Computed values

HSE12 predicts that the point defect Nb_La in T′-phase lanthanum cuprate (1 in every 10 substituted) has a density of states within about 0.4 eV of the Fermi level of 0.071 states/eV per atom.

DFT (LDA) predicts that the (112̄0) surface plane of Sc₂O in P3̄m1 (4.8 Å thick) has a density of states within about 0.2 eV of the Fermi level of 1.250 states/eV per atom.

TASK predicts that TaMo in P4mm has a density of states within about 0.4 eV of the Fermi level of 0.631 states/eV per atom.

DFT-r2SCAN gives the point defect V_Rb× in NbRb₃SeTe₃ in R3m (32-atom host supercell, chemical potentials taken from the elemental phases) a defect formation energy of 3.2 eV.